reduced-density amorphous InGaZnO₄ (ρ = 4.75 g cm⁻³), O atom (bonded to 2 In, 1 Ga and 1 Zn; 2.50 Å from the defect) at an O vacancy (charge +2; the missing O was bonded to 1 In, 1 Ga and 2 Zn; nearest metals Zn at 2.0 Å, Ga at 2.1 Å, Zn at 2.1 Å, In at 2.9 Å and Zn at 3.1 Å) by r²SCAN (remark: such values missed their lab check; a learned potential made the glass; the sign means little, as η is near 1) → nuclear quadrupole coupling constant C_Q of ¹⁷O 1.61 MHz, asymmetry parameter of the nuclear quadrupole interaction 0.91